Be4S3O (space group P-43m), on the lattice of Be4Se3O; DFT-PBEsol; static permittivity 14.7
Mg2O6SrTe (space group R-3, no. 148), at 7.5 GPa; r²SCAN+D4; volume 12.0 Å³ per atom
Al4GeO8 (space group C2/m, no. 12), -2% uniaxial strain along [100]; rigid-ion Morse (force field); energy relative to the unstrained cell 1.653 meV/atom; uniaxial stress, positive in tension -2.773 GPa
HfMo3S5Te3 (space group P3m1, no. 156); DFT-r2SCAN; density of states within about 0.4 eV of the Fermi level 0.204 states/eV per atom; spin polarisation near the Fermi level 26.46 %; largest spin moment on one atom 0.259 μB
Ga4Al3P3Sb4 (space group R3m), +2.25% shear strain between [0001] and [1-100]; DFT-r2SCAN; lowest optical phonon at the zone centre (negative if imaginary) 32.09 cm⁻¹
BIn2Ir2 (space group Immm, no. 71); MACE-MPA-0 (machine-learned potential); lowest optical phonon at the zone centre (negative if imaginary) 80.19 cm⁻¹
AuBr3Cs2Rb2 (space group Cmmm, no. 65); DFT-r2SCAN; volume 45.4 Å³ per atom
BeCd3Se4 (space group P-43m, no. 215); DFT-r2SCAN; volume 25.4 Å³ per atom
IrPTe (space group P213, no. 198); DFT (LDA) (remark: without LO-TO splitting); top optical phonon 386 cm⁻¹
In3RhSc3Si2 (space group P-62m, no. 189); PET-OMAD-S (machine-learned potential); lowest optical phonon at the zone centre (negative if imaginary) 103.8 cm⁻¹
AlKSe2 (space group R-3m, no. 166); BEEF-vdW; theoretical band gap 1.90 eV
NiRuW2 (space group Pmm2, no. 25), +2% uniaxial strain along [001]; DFT-PBEsol; theoretical band gap 0.00 eV
ScTi5Ru2Al4 (space group I4mm); SevenNet-0 (machine-learned potential); volume 16.2 Å³ per atom
Li2MgN2Zn (space group R3m, no. 160), +4.5% shear strain between [11-20] and [1-100]; DSH; theoretical smallest direct gap 3.071 eV
CdMg2PtSr (space group I4mm, no. 107); DFT-r2SCAN; volume 24.4 Å³ per atom
CNRuW (space group Pmn21, no. 31); DFT-HSE06; density of states within about 0.2 eV of the Fermi level 0.315 states/eV per atom
GeS4Se4Si3 (space group Imm2, no. 44); r²SCAN+D3(BJ); mean electron mass 0.34 electron masses
BaCoCu2O4 (space group P4/mmm, no. 123), on the lattice of SrCoCu2O4; PBEsol+SOC; density of states within about 0.2 eV of the Fermi level 0.678 states/eV per atom; largest spin moment on one atom 1.358 μB; largest orbital moment on one atom, in size 0.121 μB
SiGe (space group R-3m); DFT-PBEsol; lowest optical phonon at the zone centre (negative if imaginary) 54.30 cm⁻¹
ordered SrGa1.5Al0.5 (space group P-6m2, no. 187); DFT-r2SCAN; energy of formation -0.54 eV per atom
Ga3Ru2 (space group I4/mmm, no. 139); PBEsol+SOC (remark: doubtful); density of states within about 0.2 eV of the Fermi level 0.416 states/eV per atom
AlCo2NiPtSi (space group I212121, no. 24), -1% biaxial strain in the (100) plane; DFT-HSE06; theoretical band gap 0.00 eV
Cu4GeS6Si (space group Cm, no. 8), on the lattice of Cu4SiGeSe6; DFT-PBEsol (remark: without LO-TO splitting); top optical phonon 429 cm⁻¹
CdZn3S4 (space group Amm2), on the lattice of MgZn3S4; DFT-PBEsol; static permittivity 9.1